{"formula": "amorphous InGaZnO4", "case": "O atom (bonded to 1 In, 1 Ga and 1 Zn; 3.43 Å from the defect) at an O vacancy (charge 0; the missing O was bonded to 2 In and 1 Ga; nearest metals In at 1.9 Å, In at 1.9 Å, Ga at 3.0 Å, In at 3.1 Å and Ga at 3.5 Å)", "xc": "HSE06 on r²SCAN geometries", "remark": "such values missed their lab check; a learned potential made the glass", "C_Q(¹⁷O) [MHz]": -5.14}